Computed values

r2SCAN+U gives tetragonal Al1 Co1 Li2 O4 (space group P4122) a calculated density of 4.30 g/cm^3 and a decomposition energy ΔE_d (compound minus competing phases) of 5 meV atom⁻¹.
PBE gives orthorhombic Cl4 Fe1 Ni1 (space group Imma) a net spin moment of 1.0 μB/atom.
r²SCAN gives rhombohedral Cd2 Cr4 S7 Se1 (space group R3m) a ΔH_f of -1.0 eV per atom.
r2SCAN with independent particles and HSE06's gap, where absorption reaches 1 per μm gives tetragonal Ba1 In2 Se4 (space group P4/nbm) (gap: HSE06, wavelength: 589, thickness: 500) (remark: by direct transitions alone, 0.39 eV above the indirect gap) an E(α = 1 μm⁻¹) of 2.88 eV.
r2SCAN+U predicts that monoclinic Au1 F5 Mn1 (space group Cm) has a site magnetic moment (max.) of 3.85 Bohr magnetons, a saturation magnetization of 0.00 T and a lowest energy among non-FM spin configurations, referenced to FM of -20 meV per magnetic atom.
r²SCAN predicts that monoclinic barium amide (space group C2/m) has an atomic volume of 12 Å^3/atom.
r²SCAN predicts that U2Sc (space group P6/mmm) has a bulk modulus of 65 GPa.
r2SCAN+rVV10 predicts that K2PtC2 (space group P-3m1) has a bulk modulus of 46 GPa.
r²SCAN predicts that RbBiF4 (space group I41md) has a net spin moment of 0.0 μB/atom.
r2SCAN+D4 gives monoclinic Br8 Nb1 Si1 (space group C2/m) (NSP calculation) a calculated density of 3.99 g/cm^3.
r²SCAN predicts that orthorhombic B1 Be2 Li1 O4 (space group Pmn21) has a shear modulus G of 141 GPa and an elastic modulus (E) of 342 GPa.
r2SCAN+rVV10 gives monoclinic Li1 N2 Nb1 (space group P2/c) an atomic volume of 10 Å^3/atom.